Q: What does r2SCAN molecular dynamics give for one impact of a neutral 14 eV Ar atom on C(0001) (graphite) (incident at 45° from the normal, on a line that passes 1.26 Å from C at the top and 0.43 Å from C at the top, slab at 0 K) (remark: not checked against measurements; one trajectory, not a mean)?
A: The outgoing kinetic energy of the scattered argon projectile is 6.06 eV, the E_f/Ei of the scattered Ar is 43.3 %, the angle between the outgoing direction of the reflected Ar and the surface normal is 59 ° and the Ar scattering angle on reflection (0 = undeflected) is 76 °.